Calculated properties

We ran DFT-r2SCAN on the (11-20) facet of rhombohedral cesium ytterbium sulfide CsYbS2 (R-3m, No. 166) (film thickness 4.0 Å) and found that its surface energy per unit area is 0.38 J m⁻².
When neutral Rh_i in tetragonal calcium rhodium palladium germanide Ca2RhPd3Ge4 (P-4m2, No. 115) (40-atom supercell, referenced to the pure elements) is calculated with PET-MAD-S 1.6 (machine-learned potential), the E_f is 1.09 eV.